Computed values

## wurtzite AlN (space group P63mc), B on Al's site next to a vacancy of N, charge +3, Cs symmetry, local vibrational mode: the highest of 2
r²SCAN results
KE(defect B)/KE(mode): 0.58
mode kinetic energy fraction on N at 1.52 Å from the defect B atom (higher value of 2 such neighbors): 0.13
fractional contribution to the mode's kinetic energy from the smaller contributor of 2 nitrogen atoms 1.52 Å from the defect's boron: 0.10
squared amplitude of the normalised mass-weighted eigenvector on one N atom at a distance of 1.54 Å from the defect B: 0.02
angle of the mode eigenvector to the crystallographic c axis at the defect's boron atom: 84 °

## initially bare Cu2O(111), after replacing 7.3 O per nm² by 2 Cl each, removal of one surface atom as CuCl(g), 1.24 nm² cell
rev-vdW-DF2//r2SCAN+rVV10 results
remark: not checked against measurements; a rebuilt layer, which a real surface needn't reach; an upper bound
energy required for removal at the least strongly held site found, any ligands being taken from the surface: 2.13 eV

## cubic cobalt disilicide (space group No. 225), Pd at the Co position (Pd_Co)
r²SCAN results
net Bader charge of palladium: -1.46 e
Pd magnetic moment: 0 Bohr magnetons
shortest palladium-silicon distance: 2.45 Å

## a Si dangling bond (backed by three C) with P in place of the Si near the interface of Al2O3 on 4H-SiC(0001), 0.9 Å into the 4H-SiC from interface 1, the Si face, (0001), of 4H-SiC against Al2O3
HISS results
remark: one site in one model; not checked against measurements
passivation reaction energy (negative if exothermic) exchanging atoms with black P and Si (Fermi level at mid-gap of 4H-SiC): -0.19 eV

## monoclinic Al7InN8 (space group No. 8), Sr at the Al position (Sr_Al), alloy with ordered site occupancy, 2a crystallographic site with 4 adjacent nitrogen atoms, 1.91 Å away on average
r2SCAN with HSE06 band edges + a polaron self-interaction correction results
remark: the host's gap may be too narrow; this method missed its lab check
trap level Et − Ev (0/−1): 1.41 eV
trap depth Ec − Et (0/−1): 3.12 eV

## elementary step HCOOH(ad) → HCOO(ad) + H(ad) on acac-modified Rh(111) (ligand density 1.3 nm⁻²), 1.57 nm² cell, acac: acetylacetonate
r2SCAN+rVV10//rev-vdW-DF2 results
remark: the same calculation in rev-vdW-DF2 missed its lab check on clean surfaces' barriers; the slab's lower magnetic state isn't used
Ea from the adsorbed reactant: 0.45 eV
activation energy of the reverse reaction from the separately adsorbed products: 1.27 eV

## non-crystalline ZrSiO4, one Kr atom, energetically preferred site in one glass model, centered 2.76 Å from the nearest atom of the unperturbed network, closest approach Kr–O at 3.09 Å
rev-vdW-DF2 on r2SCAN+rVV10 geometries results
remark: not checked against measurements; a learned potential made the glass; bonds of the glass change
solution energy (relative to the free gas, negative if bound): 0.03 eV

## amorphous oxide of In and Zn in the atomic ratio 5:1, O atom (bonded to 3 In and 1 Zn; 4.00 Å from the defect) at an O vacancy holding one H (charge -1; as H on metal; the missing O was bonded to 4 In; nearest metals In at 1.9 Å, In at 2.0 Å, In at 2.3 Å, In at 2.9 Å and Zn at 3.7 Å)
r²SCAN results
remark: not checked against measurements; a learned potential made the glass; it may ionize in a larger cell; metals trap two of the electrons, and in HSE06 such forms are almost never as stable as charge +1; without the cell's charged background, about 0.2 eV higher per unit of positive charge; with the core hole its sign may differ
initial-state chemical shift of the O 1s binding energy from its mean in the defect-free film: 0.14 eV
ΔEB(O 1s, initial state) with respect to the same site in the defect-free cell: 0.13 eV

## adsorbate-free Pd(111) surface, ordered monolayer of the phosphonic acid C6H7O3P (R-PO(OH)2 → RPO3H* + ½ H2, R = phenyl), 3.81 molecules/nm², 2 per cell
optB88-vdW on rev-vdW-DF2 geometries results
remark: this kind of calculation missed its lab check; r2SCAN+rVV10's magnetism here may be an artefact; such changes were mostly too negative; noisy by about 0.05 eV
change in work function after coating (Δφ): -1.31 eV

## hexagonal vanadium aluminium carbide (space group No. 194), Ta at the Al position (Ta_Al)
RPBE on r2SCAN geometries results
remark: not checked against measurements
solution energy of Ta relative to bulk Ta and bulk Al: 0.95 eV

## monoclinic hafnium dioxide, defect pair of Si at the Hf position and the O vacancy (Si_Hf–V_O), at the O site with 3 Hf neighbors (average distance 2.08 Å), spin moment 0 μB in the 0 charge state and 1 μB in the -1 charge state
HISS + one-dimensional multiphonon theory with HSE06 coupling results
remark: one vibration describes it poorly; the carrier changes its orbital on the way; from an extrapolated curve; near or past the s-wave limit, so it only shows fast capture; such values missed their lab check badly, and real capture can be far faster
direct multiphonon electron capture cross-section at 300 K, charge state 0: 1.5e-14 cm²

## vacant O site near the boundary between non-crystalline HfO2 and non-crystalline In2O3, interface 1, depth 3.7 Å into a-In2O3, 3 indium neighbors
TASK results
remark: one site in one model; shallow levels aren't counted; a lower structure may be missing
stable charge state q at EF = EV (amorphous In2O3): 2 e
stable charge state with the Fermi level at the conduction band minimum of a-In2O3: 0.00 e

## 2×1-reconstructed (100) face of silicon with one hydrogen atom chemisorbed on every dimer atom, band of the Si-Si stretch of Si bonded to three C and Si (mixed with the motion of the slab's own bonds; one mode per cell) at the reacting site after the step Si-H* + SiMe3Cl → Si-SiMe3* + HCl, cell area 1.2 nm²
r2SCAN+rVV10 results
remark: the product may have lower forms; less sure, as it couples to atoms that were held
assigned motion's contribution to the vibrational band: 65 %

## wurtzite GaN (space group P63mc), B on Ga's site next to Li on Ga's site, net spin 1 μB at charge -1 and 0 μB at charge -2
HISS results
remark: such values missed their lab check
Eem for electron capture at q = -1 (vertical, if radiative): 1.26 eV
vertical defect-to-conduction-band transition energy, initial charge -2: 3.14 eV
Eem for hole capture at q = -2 (vertical, if radiative): 0.92 eV
vertical optical transition energy for hole ionization at q = -1: 2.80 eV

## calcium-doped Hf0.5Zr0.5O2 in the polar Pca2_1 phase, Ca on 6.25% of cation sites with compensating V_O on 3.12% of O sites, (111)-oriented film at 0% biaxial strain, single Hf15Zr15Ca2O62 special quasirandom structure, lowest unconstrained polarization-switching path found for 32 formula units
r2SCAN+rVV10 results
remark: not checked against measurements
ΔEsw (switching barrier): 28.2 meV per formula unit

## amorphous In2O3 (a-In2O3), In atom (bonded to 6 O; 2.64 Å from the defect) at interstitial H (charge -1; as a hydroxyl; nearest metals In at 2.5 Å, In at 2.6 Å, In at 2.6 Å, In at 2.7 Å and In at 3.0 Å)
HSE06 on r2SCAN geometries results
remark: such values missed their lab check, which had only other elements; a learned potential made the glass; it may ionize in a larger cell; metals trap two of the electrons, and in HSE06 such forms are almost never as stable as charge +1; includes a lasting rearrangement of the glass
C_Q(¹¹⁵In): 214 MHz

## gas-phase reaction InCl2F + HCl → InCl3 + HF
CCSD(T)//ωB97X-D3(BJ) results
298 K reaction enthalpy: -56.2 kJ mol⁻¹

## bare InAs (110) substrate, surface As atom (bonded to 3 In, and to In of the adsorbate; 0.3 Å below the adsorbate-free surface's top heavy atom) beside the adsorbed product of the step InMe3 → InMe2* + Me*, coverage = 0.64/nm2
PBEsol ΔSCF on r2SCAN+rVV10 geometries results
remark: its lab check passed, but had no case like this; its calibration, in a metal, may not carry over; the product may have lower forms
EB(As 3d5/2) (adsorbate-free surface E_vac = 0, calibrated to one experimental line): 45.58 eV

## α-Al2O3 (space group R-3c), La on Al's site next to Y on Al's site, charge +1, spin 1/2, about C1 symmetry, nucleus: La with 10 O at 2.15 to 3.01 Å, part of the defect, 4.1 Å from the atom with the most spin
HSE results
spin-up minus spin-down electron count in the atom's Voronoi cell: 0.031 electrons
PAW-sphere s spin population of the atom: 0.003 electrons
integrated p spin density inside the atomic PAW sphere: 0.022 electrons
Nd↑ − Nd↓ in the atom's PAW sphere: 0.008 electrons
f component of the site's PAW-sphere spin magnetisation: 0.002 electrons

## amorphous In-Ga-Zn oxide (In:Ga:Zn = 5:1:6), hydroxyl's O at interstitial H (charge -1; with two electrons trapped on metals)
HSE06 ΔSCF on r2SCAN geometries results
remark: a learned potential made the glass; most sites may ionize in a larger cell; some sites aren't minima in HSE06; most sites include a lasting rearrangement of the glass; most sites are probably less stable than at charge +1
1-sigma scatter of the oxygen 1s core-electron binding energy shift (ΔCEBE) across 31 sites: 0.55 eV

## [Cu(iPr-amd)]2-then-HCOOH thermal ALD process for Cu on Cu(111), doses: 10 Pa for 2 s then 100 Pa for 10 s, with 5 s purges, iPr-amd: N,N'-diisopropylacetamidinate
a mean-field microkinetic model on r2SCAN+rVV10//rev-vdW-DF2 (worse than guessing on published processes) results
remark: this model missed its lab check; the precursor already loosens a ligand as it lands; the model has no sink for the precursor's carbon, so any that stays limits growth; near this end, growth that counts as self-limited may still rise with the dose
low-temperature edge of the ALD window for temperatures scanned from 50 to 400 °C: 75 °C

## 4H-carborundum, defect pair of Sc at the Si position and interstitial H (Sc_Si–H_i), 4H host, defect of charge 0 at the Si site having 4 C atoms between 1.88 and 1.89 Å away
r²SCAN results
QTAIM charge of a single C atom 0.5 Å away from the defect centre: -2.19 e
QTAIM charge of a single Si atom 2.0 Å away from the defect centre: 2.73 e
average Bader charge of 2 Si atoms 2.1 Å from the defect center: 2.73 e
QTAIM charge of a single C atom 3.0 Å away from the defect centre: -2.73 e
mean net Bader charge of 2 carbon atoms located 3.1 Å from the center of the defect (algebraically lower of 2 site types there): -2.73 e
C Bader charge averaged over 3 atoms of the type with the higher signed value among 2 types 3.1 Å from the defect center: -2.62 e

## amorphous In-Ga oxide (In:Ga = 1:2), O atom (bonded to 1 In and 2 Ga; 3.83 Å from the defect) at an O vacancy (charge 0; the missing O was bonded to 1 In and 2 Ga; nearest metals Ga at 1.6 Å, In at 1.7 Å, Ga at 1.9 Å, Ga at 3.0 Å and Ga at 3.4 Å)
HSE06 on r2SCAN geometries results
remark: such values missed their lab check; a learned potential made the glass
oxygen-17 quadrupolar coupling C_Q: 5.44 MHz

## Hf0.5Zr0.5O2 with the monoclinic P21/c structure and dual cation substitution by Y (6.25%) and Ta (6.25%), epitaxial constraint: polar phase (001), biaxial strain -2%, orientation of lowest energy for this phase, 1 SQS, Hf14Zr14Y2Ta2O64
r2SCAN+rVV10 results
remark: not checked against measurements
energy difference from the polar Pca2_1 film, E − E_film(Pca2_1): -23.3 meV per formula unit

## cubic iridium (space group No. 225), yttrium replacing iridium at the pure edge (1/2)⟨110⟩ dislocation, 1/2⟨110⟩(111) slip system, dislocation line along ⟨112⟩, one defect every 9.4 Å along the dislocation
GGA-PBEsol results
distance between Y and its closest neighboring atom in the bulk: 2.76 Å
Lowdin charge of Y, bulk: -0.41 e

## In on Al's site near the interface of amorphous Al2O3 on amorphous In3GaZn2O8, 0.3 Å into the amorphous Al2O3 from interface 1, at a site bonded to 4 O, Fermi level at the VBM of amorphous In3GaZn2O8, against tetragonal In and fcc Al
HISS results
remark: one site in one model; a hybrid's energy for a metal is a doubtful reference; not checked against measurements
formation energy of the 0 charge state: 4.72 eV

## molybdenum (space group No. 229), periodically ordered alloy containing 1 Ca_Mo per 16 Mo lattice sites, Mo15Ca cell in Pm-3m, no net charge, uniaxial-stress tension in [100], other stress components zero
RPBE results
true tensile stress σ at ε = 1%: 3.01 GPa
true tensile stress σ at ε = 2.5%: 7.18 GPa
true tensile stress σ at ε = 5%: 13.1 GPa
true tensile stress σ at ε = 7.5%: 17.8 GPa
true tensile stress σ at ε = 10%: 21.1 GPa
true tensile stress σ at ε = 12.5%: 22.0 GPa

## an O vacancy with added H near the interface of amorphous Al2O3 on bixbyite In2O3(001), 5.2 Å into the amorphous Al2O3 from interface 1
HSE results
remark: one site in one model; the defect moves or rebonds away from this site; a lower structure may be missing; the passivant doesn't stay bonded at the defect; binding against interstitial H probably comes from the glass's unlike sites, not an attraction; includes a wider rearrangement of the stack; not checked against measurements
binding energy (positive if bound) relative to interstitial H 4.9 Å into the amorphous Al2O3 (Fermi level at mid-gap of bixbyite In2O3): 0.54 eV

## rhombohedral lanthanum aluminum oxide (space group No. 167), Co at the Al position (Co_Al), total spin moment of 2 μB in the 0 charge state and 3 μB in the -1 charge state, with a metastable structure in the 0 charge state
r²SCAN results
remark: a lower electronic state was found; this method missed its lab check
trap level Et − Ev (0/−1): 1.76 eV
trap depth Ec − Et (0/−1): 2.62 eV

## cubic AlIr (space group No. 221), free-standing [111] nanowire (d = 2 nm), wire stoichiometry Al61Ir61, 122 atoms in the 1D unit cell
RPBE on rescaled r2SCAN geometries results
remark: not checked against measurements
formation energy per atom relative to the parent bulk crystal at 0 K: 0.324 eV atom⁻¹
(E − E_bulk)/A at 0 K (A the nominal surface area): 1.89 J m-2

## Cl-doped amorphous Ga-Zn-O (one Cl_O, Ga:Zn = 1:2), oxygen site, original nearest neighbors: Ga 1.89 Å, Zn 1.96 Å, Zn 2.01 Å, Zn 2.02 Å
HSE06 (relaxed in HSE06) results
remark: a learned potential made the glass; not checked against measurements; one site in one model
Fermi level, counted upwards from the conduction band minimum, at which the ion takes two electrons and parts into a neutral O vacancy and a distant ion (charge +1): 0.27 eV

## amorphous InGaZnO4 with a low mass density of 4.75 g cm⁻³, hydroxyl's O at interstitial H (charge +1)
r2SCAN with a full core hole results
remark: such values missed their lab check; a learned potential made the glass; some sites aren't minima in HSE06; some sites include a lasting rearrangement of the glass
mean O K-edge centroid energy for 33 sites (528–548 eV window, 1 eV broadening, calibrated against the experimental ZnO peak): 539.23 eV
lowest of 33 site-resolved oxygen K-edge absorption centroids (taken from 528 to 548 eV, spectra broadened by 1 eV and calibrated to the experimental ZnO peak): 538.65 eV
center of gravity of the O K-edge absorption spectrum between 528 and 548 eV (broadened by 1 eV, calibrated against the measured peak of ZnO, highest of 33 sites): 539.72 eV
dispersion (1 s.d.) of oxygen K-edge X-ray absorption centroids across 33 sites: 0.27 eV
O K-edge XAS centroid (528–548 eV, 1 eV broadening, calibrated to the measured ZnO peak), averaged over the 4 sites bonded to 1 Ga and 1 Zn: 539.31 eV
4-site mean of the normalised first moment M1/M0 of the O K-edge XAS for absorbers bonded to 2 In (528–548 eV integration window, 1 eV broadening, calibrated against the measured ZnO peak): 539.05 eV